Formula; Space group; Functional; Density of states within about 0.4 eV of the Fermi energy [states/eV per atom]
V₂Pt₃Pd; Pmm2, No. 25; r2SCAN+rVV10; 0.697